Computed values

Task: estimate the harmonic transition-state theory on rev-vdW-DF2 result for AlH(CH3)2* → Al(CH3)2* + H* on I-precovered Al/Sc-terminated Al3Sc(111) (5.2 I/nm²) (1.16 nm² cell) (remark: this method missed its lab check on clean surfaces' barriers; an adsorbed state may be short-lived).
Answer: 200 °C forward rate constant, log10(k/s⁻¹) 11.8, 300 °C forward rate constant, log10(k/s⁻¹) 12.0 and 400 °C forward rate constant, log10(k/s⁻¹) 12.1